K3AsP2 [C2/c], +0.8% uniaxial strain parallel to [100] by PET-MAD-S 1.6 (machine-learned potential) => volume per atom 33.2 Å³/atom
NbW8 [I4/mmm], +1.5% biaxial strain in the (001) plane by GGA-PBEsol => volume per atom 16.2 Å³/atom
Lu6CN2 [C2/m] by HSE => volume per atom 19.5 Å³/atom
GaAl4N5 [I-4] by PBEsol+D3(BJ) => volume per atom 10.5 Å³/atom